First-principles data

When interstitial C in α-quartz SiO2 [P3221] (in its lowest form at each charge) is calculated with r2SCAN meta-GGA (remark: not checked against measurements), the relaxation volume in charge state -1 with the Fermi level at the valence band maximum is 9.2 Å^3 and the relaxation volume (charge state -1, electron reservoir at the CBM) is -5.7 Å^3.

When a C atom (in C3H9Si; bonded to 3 H and Si; one of 3 alike) of the adsorbed product of the step O-H* + SiMe3(NMe2) → O-SiMe3* + HNMe2 on amorphous InGaZnO4 with 6.9 OH groups/nm² (surface concentration Γ = 0.86 nm⁻²) is calculated with HSE06 ΔSCF on r2SCAN+rVV10 geometries (remark: its lab check passed, but had no case like this; one small patch, and a learned potential made the glass; the surface is metastable, as it has a lower form; the product may have lower forms), the C 1s XPS binding energy referred to the vacuum level of the surface before adsorption and calibrated to a single measured peak is 288.87 eV.

We ran transition-state theory on r2SCAN+rVV10 on 2,2,6,6-tetramethyl-3,5-heptanedione (enol) adsorbed on Mo(110) (clean surface) (1.54 nm² periodic slab, gas held at 10 Pa) and found that its log10 θ_mol,eq (fractional, non-reactive) at 250 °C is 0.0.

When polar Pca2₁ orthorhombic HfO2 (film constrained in plane to the (111) net of the polar phase, biaxially strained by -1%, in its own energetically favored orientation) is calculated with DFT-LDA (remark: not checked against measurements), the pseudocubic short-axis length is 4.959 Å, the intermediate-length cell edge in the pseudocubic setting is 4.981 Å and the longest pseudocubic lattice parameter is 5.159 Å.

We ran detailed balance with unit sticking on optB88-vdW//rev-vdW-DF2 on the CH3C(CH3)O adsorbate on Ir(111) (remark: the same calculation in rev-vdW-DF2 missed its lab check on binding energies) and found that its lg(k_des/s⁻¹) at T = 200 °C is 10.7, its lg(k_des/s⁻¹) at T = 300 °C is 12.1 and its lg(k_des/s⁻¹) at T = 400 °C is 13.0.

When cyclo[CH(CH2CH3)CH2CH2CH2CH2]* → cyclo[C(CH2CH3)CH2CH2CH2CH2]* + H* on Ru(10-15) is calculated with rev-vdW-DF2, the TS C···H distance (bond cleavage) is 1.53 Å, the transition-state imaginary-mode wavenumber with immobile slab atoms, sign dropped is 851 cm^-1, the net adsorbate charge at the transition state from Bader analysis is -0.02 e and the zero-point energy contribution to the forward activation barrier is -0.18 eV.

We ran r2SCAN meta-GGA on substitutional Sb on the Si site at the 90° Shockley partial dislocation in cubic Si [Fd-3m] (Burgers vector 1/6⟨112⟩, line along ⟨110⟩, glide plane (111), core structure: glide set, with the single-period reconstruction, one defect per 15.4 Å of line) (remark: not checked against measurements) and found that its (+1/0) transition level above the bulk valence band maximum for the defect at the dislocation core is 0.53 eV.

When Ruddlesden-Popper-type Ca2HfO4 ((001) film at +2% biaxial strain, space group Pbca, the ideal Ruddlesden-Popper cell's axes a ≤ b, single domain at 0 K and fixed strain) is calculated with DFT-LDA (remark: not checked against measurements), the minimum eigenvalue of the total (electronic + ionic) dielectric tensor is 13.2, the middle eigenvalue of ε_static is 23.0 and the max. principal static k-value is 23.9.

We ran r2SCAN meta-GGA on P substituting for Ti at the coincidence interface of C54 TiSi2(001) with Ti-terminated TiN(111) (most stable site, one solute atom per 1.38 nm², matched at 7:19 surface cells, rotated by 4.2°, TiN strained by -3.1% and -3.6%, with a the shortest axis and c the longest) (remark: an idealized interface, with no sites tried inside the TiN; the host has moments that may be an artifact; the interface was relaxed in a higher electronic state) and found that its shortest P–Si interatomic distance involving the solute is 2.24 Å, its shortest P–Ti interatomic distance involving the solute is 2.73 Å, its Bader partial charge of the P impurity atom is -1.54 e and its Voronoi volume of the P solute is 17.1 Å^3.

When the initial uptake of MoCl5 after the inhibitor aniline (100 Pa; a full layer wherever it stays) on bare Mo(110) versus α-cristobalite SiO2(101) with 4.9 Si-H per nm² (precursor at 10 Pa) is calculated with transition-state theory on rev-vdW-DF2//r2SCAN+rVV10 (no better than guessing on published processes) (remark: this method missed its lab check on sticking probabilities; first steps on ideal surfaces, not a film's selectivity; the limits are for a further step that takes 1 s or no time; this approach missed its lab check on selectivity), the lower limit of log10 of the uptake rate on Mo(110) over that on H-terminated cristobalite (250 °C) is 7.1, the lower limit of log10 of the uptake rate on Mo(110) over that on H-terminated cristobalite (400 °C) is 5.4, the lower limit of log10 of the uptake rate on Mo(110) over that on H-terminated cristobalite (550 °C) is 4.4, the upper limit of log10 of the uptake rate on Mo(110) over that on H-terminated cristobalite (250 °C) is 14.5, the upper limit of log10 of the uptake rate on Mo(110) over that on H-terminated cristobalite (400 °C) is 8.9 and the upper limit of log10 of the uptake rate on Mo(110) over that on H-terminated cristobalite (550 °C) is 7.3.

We ran ωB97M-V//ωB97X-D3(BJ) on the reaction AuF(g) + e⁻ → Au⁺(g) + F⁻(g) + e⁻ (remark: not checked against measurements) and found that its reaction threshold energy from thermochemistry at 0 K is 8.64 eV.

When Zr_W at the 1/2⟨111⟩ edge dislocation in cubic W [Im-3m] (Burgers vector b = 1/2⟨111⟩, ξ = ⟨112⟩, glide on (110), linear defect density of 1 per 7.7 Å) is calculated with DFT (PBEsol), the shortest interatomic distance to Zr in the bulk crystal is 2.77 Å and the Löwdin charge of Zr in the bulk is -0.08 e.